Simulation summary

Q: What does r2SCAN+rVV10 give for the band of the Si-H stretch of SiH bonded to three Si (one mode per cell) at the reacting site after the step SbH3(g) → SbH2* + H* (at the two atoms of one dimer (bare Si and bare Si)) on bare Si(001)-2×1 (2.4 nm² per periodic cell) (remark: the product may have lower forms)?
A: The ω_harm is 2162 1/cm, the anharmonic wavenumber estimated from a Morse potential is 2082 1/cm and the harmonic band position after H → D exchange is 1556 1/cm.

Task: estimate the HSE06 at r2SCAN's lattice result for the C_O-As_Si complex in α-quartz O2Si (P3221) (charge 0, C1 symmetry, local vibrational mode: the highest of 2, mainly a stretch of O-C) (remark: its lab check passed, but had no case like this).
Answer: harmonic vibrational wavenumber 1360 1/cm